Simulation summary

formula & space group & functional & ΔH$_{f}$ [eV/atom] \\
\hline
ThAu$_{2}$F$_{8}$ & P$\bar{1}$ & r2SCAN+rVV10 & -2.53 \\